Calculated properties

a-InGaZnO4 (low density, 5.53 g/cc), O atom (of a hydroxyl; neighbours In at 2.19 Å (which has 6 O), In at 2.20 Å (6 O), Zn at 2.27 Å (4 O); H at 0.981 Å; 0.98 Å from the defect) at interstitial H (charge +1; as a hydroxyl; nearest metals In at 2.6 Å, In at 2.6 Å, Zn at 2.8 Å, Ga at 3.0 Å and Ga at 3.0 Å) by r2SCAN ΔSCF (remark: a learned potential made the glass; without the cell's charged background, about 0.2 eV higher per unit of positive charge) → O 1s core-level binding energy shift relative to the O average in the defect-free film 1.77 eV